Compound & Symmetry & Method & Remark & Result \\
\hline
monoclinic SnMg$_8$Si$_3$O$_{16}$ & Pm & r2SCAN meta-GGA & - & calculated density 3.633 g cm⁻³; average nearest-neighbor distance 1.804 Å; cell parameter a 4.863 Å; unit-cell parameter b 5.997 Å; cell parameter along the c axis 10.24 Å; lattice parameter β (conventional cell) 90.14 degrees \\
orthorhombic InB$_3$N$_4$ & Amm2 & HSE06 hybrid DFT & doubtful: it includes the strain energy of another functional's geometry & enthalpy of formation -0.37 eV atom⁻¹ \\